First-principles data

1. WTeS (C2/m), sheet, 2 layers: PBE+D3(BJ) ionization energy 4.64 eV
2. α-quartz SiO2 (P3121), (0001) surface, 9.1 Å film: HSE06@PBE ionization energy 9.73 eV [experiment: SiO2 (amorphous): ionisation energy = 9.4 eV]
3. anatase hafnium oxide (I41/amd, No. 141), (001) face, thickness t = 13.2 Å: PBE ionization energy 5.88 eV
4. ZrSSe (P-3m1, No. 164), ultrathin sheet, 4-layer stack: PBE+D3(BJ) ionization energy 5.74 eV
5. potassium tetrafluoroaluminate (KAlF4), (100)-oriented film, approximately 7 Å thick, indexed in the ordered unit cell, with Cl on the outermost F sites: PBE+D4 ionization energy 7.79 eV
6. InGaPAs (R3m, No. 160), (11-20) face, thickness t = 8.3 Å: revPBE+D3(BJ) ionization energy 5.07 eV
7. AlGaMgO4 (R3m, No. 160), (11-20) face, thickness t = 6.3 Å: MS2 ionization energy 6.29 eV
8. LaAsTe (Pnma, No. 62), (010) face, thickness t = 8.3 Å: PBEsol ionization energy 4.00 eV
9. GaAlNAs (P3m1, No. 156), (11-20) face, thickness t = 9.0 Å: r2SCAN ionization energy 4.96 eV
10. BiSbSeTe2 (R3m, No. 160), ultrathin sheet, 2-layer stack: optB88-vdW (remark: doubtful) ionization energy 3.93 eV
11. CaPbB4C4 (I422, No. 97), (100) face, thickness t = 10.8 Å: PBE ionization energy 4.64 eV
12. lithium cobalt phosphate (LiCoPO4) (I-4, No. 82), (100) face, thickness t = 7.1 Å: PBEsol ionization energy 5.66 eV